Formula; Space group; Case; Theory; Result
Al4P2AsSb; #25; -; DFT-PBEsol; "lattice parameter a 4.025 Å; unit-cell edge length b 8.061 Å; length of lattice vector c 5.682 Å; density ρ 3.301 g cm⁻³; mean distance to the closest neighbouring atom 2.434 Å; minimum first-shell coordination distance d_min of Al 2.405 Å"
SrCaHf2O6; #25; -; DFT-PBEsol; "lattice parameter a 4.071 Å; unit-cell edge length b 5.743 Å; length of lattice vector c 5.852 Å; density ρ 7.048 g cm⁻³; mean distance to the closest neighbouring atom 2.112 Å"
SnGeSi14; P-42m; -; DFT (LDA); "lattice parameter a 5.484 Å; length of lattice vector c 10.96 Å; density ρ 2.945 g cm⁻³; mean distance to the closest neighbouring atom 2.361 Å"
HfTiTaN3; P-3m1; +1.5% biaxial strain in the (0001) plane; DFT (LDA); "lattice parameter a 3.110 Å; length of lattice vector c 14.80 Å; density ρ 12.03 g cm⁻³; mean distance to the closest neighbouring atom 2.165 Å; minimum first-shell coordination distance d_min of Ta 2.168 Å; distance from tantalum to the furthest atom in its first coordination sphere 2.191 Å"